DFT results

crystal & symmetry & case & functional & remark & result \\
\hline
(0001) surface of β-Si3N4 bearing 6.0 NH2 and 6.0 NH per square nanometer & - & band of the C-C stretch of CH3 bonded to C (mixed with the rock of CH3 bonded to C; the 2nd highest in wavenumber of 3 such; 2 modes per cell) at the reacting site after the step N-H* + Mo(NtBu)2(NMe2)2 → N-Mo(NtBu)2(NMe2)* + HNMe2, lateral cell size 1.5 nm² & PBEsol & not checked against measurements; the product may have lower forms; rough, from few k-points & in-plane infrared intensity I_x + I_y per cell 9.6 km/mol \\
antipolar orthorhombic (Pbca) ZrO2 with Y on 6.25% of the cation sites and Mo on 3.12% of the cation sites & - & stress-free, one quasi-random Zr29Y2MoO64 cell & r2SCAN+rVV10 & - & Q_Bader(Y), mean 2.25 e; Q_Bader(Zr), mean 2.69 e; Q_Bader(Mo), mean 2.85 e; Q_Bader(O), mean -1.33 e \\
HfO2 (amorphous, 6.7 surface OH per nm²) & - & surface Hf atom (bonded to 6 O, and to I of the adsorbate; 3.1 Å below the adsorbate-free surface's top heavy atom) beside intact adsorbed SiI4, areal coverage of 0.84 per square nanometer & HSE06 ΔSCF on r2SCAN+rVV10 geometries & its lab check passed, but had no case like this; one small patch, and a learned potential made the glass; its calibration, in a metal, may not carry over; at best metastable, as a reacted form is lower; less sure for a transition metal in a compound & binding energy E_b of the hafnium 4f7/2 level with respect to the vacuum level of the surface without adsorbates (calibrated to one measured line) 20.94 eV \\
amorphous In-Ga oxide (In:Ga = 1:2) & - & O atom (bonded to 4 Ga; 2.77 Å from the defect) at an O vacancy holding one H (charge +1; as H on metal; the missing O was bonded to 1 In and 2 Ga; nearest metals Ga at 1.8 Å, Ga at 1.9 Å, In at 2.1 Å, Ga at 3.0 Å and Ga at 3.3 Å) & r2SCAN & not checked against measurements; a learned potential made the glass; without the cell's charged background, about 0.2 eV higher per unit of positive charge; with the core hole its sign may differ & ΔE_B(O 1s, initial state) with respect to the pristine-film O average 0.66 eV; initial-state ΔBE(O 1s) vs. the same atom without the defect 0.13 eV \\
clean TiN(100) & - & one impact of a neutral 5 eV Cl atom, normal incidence, aimed 0.1 Å from the highest Ti atom, along a line passing 0.10 Å from Ti 0.2 Å below the top and 0.10 Å from N 2.2 Å below the top, slab at 0 K, depths measured down from the host's highest atom, negative above it & r2SCAN molecular dynamics & one trajectory, not a mean & projectile depth in the 76.1 fs snapshot -2.85 Å; projectile depth in the 97.8 fs snapshot -3.49 Å; projectile depth in the 170.7 fs snapshot -4.25 Å; projectile depth in the 223.6 fs snapshot -3.06 Å; projectile depth in the 292.1 fs snapshot -2.30 Å; projectile depth in the 367.6 fs snapshot -2.76 Å \\
single Y impurity atom in fluorosilicate glass (FSG) (SiOF) with 7% F & - & q = +1, average of the lowest-energy sites of the cells & r2SCAN & the glass is a bond-switching model & atoms-in-molecules (AIM) charge on Y 2.26 e; net spin moment 0.0 μB \\
InAl3P4 & P-43m & Pd on In's site, an ordered alloy, in the growth that favours it most, with chemical potentials relative to the elements of -0.79 eV for Pd and -0.4 eV for In & r2SCAN with HSE06 band edges & the defect may not keep this charge in a larger cell; not checked against measurements & defect formation energy at the valence band maximum (q = +3) 2.35 eV \\
interstitial F at the B20 CoSi(001)/Ti(0001) coincidence interface & - & area per solute 1.15 nm², surface cell ratio 6:15, relative rotation 0°, residual Ti strain 3.4% / -0.5% & r2SCAN & not checked against measurements; an idealized interface, with no sites tried inside the Ti; the partner has distorted; r2SCAN probably overstates its magnetism; a lower, rearranged form isn't counted; may not be fully relaxed; the host has moments that may be an artifact; the interface was relaxed in a higher electronic state; the conductor would break within itself first & free-surface segregation energy from an interstitial site in bulk CoSi (negative if bound) (solute on the Ti fracture surface) -8.31 eV \\
adsorbed HCO on Ru(0001) bearing 0.6 preadsorbed 4-isopropyltoluene (p-cymene) molecules per nm² & - & 1.59 nm² cell, cymene: p-cymene & rev-vdW-DF2 & this method missed its lab check on clean surfaces; an adsorbed state may be short-lived; the clean surface's cell may differ in width & adsorption energy relative to that on the clean surface (positive = destabilized) 0.04 eV \\
θ-TaN(0001), with a full layer of NH in the places of the next N & - & surface N atom (bonded to 3 Ta, and to Hf of the adsorbate; level with the adsorbate-free surface's top heavy atom) beside the adsorbed product of the step N-H* + Hf(NMe2)4 → N-Hf(NMe2)3* + HNMe2, areal coverage of 1.12 per square nanometer & r2SCAN on r2SCAN+rVV10 geometries & an idealized termination; the program warned about the relaxation's electronic state; the product may have lower forms & Bader effective charge of nitrogen in the ground state -1.52 e; QTAIM charge of N in the presence of the core hole, including the hole's charge -1.32 e \\
Si(100)-(2×1), with one H on each dimer atom & - & band of the C-C stretch of CH3 bonded to C (mixed with the rock of CH3 bonded to C; skeletal bend at C bonded to three C and N; the highest in wavenumber of 3 such; 4 modes per cell) at the reacting site after the step Si-H* + Mo(NtBu)2(NMe2)2 → Si-Mo(NtBu)2(NMe2)* + HNMe2, 1.2 nm² cell & PBEsol & not checked against measurements; the product may have lower forms; rough, from few k-points & in-plane infrared intensity I_x + I_y per cell 200 km/mol \\
amorphous InGaZnO_x (In/Ga/Zn molar ratio 3/1/1) & - & O atom (neighbours Zn at 1.94 Å (which has 4 O), Zn at 1.95 Å (5 O), In at 2.08 Å (6 O), In at 2.45 Å (6 O)), no defects, quench #6, broadening = 1 eV, energy calibrated to expt. ZnO peak & LAK with a full core hole on r2SCAN geometries & not checked against measurements; a learned potential made the glass & O K-edge absorption cross section at the 1st of 4 peaks 0.82 Mb; absolute height of the 2nd of 4 peaks in the oxygen K-edge absorption spectrum 0.75 Mb; O K-edge absorption cross section at the 3rd of 4 peaks 0.70 Mb; O K-edge NEXAFS peak height (absolute cross section, 4th of 4 peaks) 0.62 Mb \\
TaSi2 & P6222 & Ca migration by the vacancy mechanism, on Si's site, paired with a vacancy of Si & r2SCAN & - & q_Bader(Ca) at the transition state 1.10 e; local magnetic moment on Ca in the transition state 0 μB; defect relaxation volume in the saddle-point configuration 14.1 Å^3; shortest Ca-Si interatomic distance at the saddle point 2.65 Å; shortest Ca-Ta interatomic distance at the saddle point 2.77 Å \\
pristine (010) surface of β-Ga2O3 & - & ordered monolayer of the carboxylic acid C5H10O2 (R-COOH → RCOO* + H*, R = butyl, H* on a surface anion) & optB88-vdW on rev-vdW-DF2 geometries & not checked against measurements; the uncoated surface has a lower, rebuilt form; a small difference, which magnifies errors & reaction energy per additional molecule as coverage goes from 1.46 to 2.91 nm⁻² (negative if favourable) -2.6 eV; reaction energy per additional molecule as coverage goes from 2.91 to 4.37 nm⁻² (negative if favourable) -2.4 eV \\
hydroxylated α-Al2O3(0001) (15.3 bridging OH/nm²) & - & band of the bend of OH bonded to two Al (one mode per cell) at the reacting site before the step O-MoCl4* + H2O → O-MoCl3(OH)* + HCl (earlier: MoCl5 binds at O-H and loses Cl as HCl), lateral cell size 1.4 nm² & r2SCAN+rVV10 & not checked against measurements & I_IR per cell (E ⊥ surface) 6.7 km/mol \\
amorphous Ta2O5 with 4.7 OH per nm² & - & reaction O-TaCl4* + H2O → O-TaCl3(OH)* + HCl (co-reactant's ligand exchange; following O-H* + TaCl5 → O-TaCl4* + HCl; the grafted Ta is bonded to one O of the surface; one surface proton has also moved), 1.27 nm² cell & r2SCAN+rVV10 & one patch of a glass that a learned potential made; the reference surface relaxed to a lower form & Δμ_z per cell (z outward, surface after the step minus surface before, any gaseous product removed) 0.38 e Å \\